Na2SrS2 (space group P-3m1) by mTASK → electron effective mass m* 0.71 m0
Cd3Hg2Zn2S7 (space group R3m) by r2SCAN → electron effective mass m* 0.12 m0
KCuI2 (space group I-42d) by mBJ → electron effective mass m* 0.37 m0
FrKBr2 (space group R-3m) by PBEsol → electron effective mass m* 0.34 m0
AlNbO4 (space group Cmmm) by PBEsol → electron effective mass m* 0.84 m0
CsCuClBr (space group Cmcm) by PBEsol → electron effective mass m* 0.31 m0
In2HfCl2Br4 (space group C2/m) by MVS → electron effective mass m* 1.43 m0
Cs3RbO4 (space group C2) by r2SCAN → electron effective mass m* 1.20 m0